First-principles data

We ran DD-PBE0 on HSE06 geometries on Pd_Hf in m-HfO₂ (charge +1, spin 1/2, about C1 symmetry, nucleus: Hf with 7 O at 2.04 to 2.32 Å, 2.32 Å from the atom with the most spin) (remark: hardly checked against measurements for such a metal; the isotropic part lacks core polarization) and found that its ¹⁷⁷Hf isotropic hyperfine parameter a_iso is -11.7 MHz and its dipolar ¹⁷⁷Hf hyperfine coupling constant T (A∥ = a_iso + 2T) is -0.58 MHz.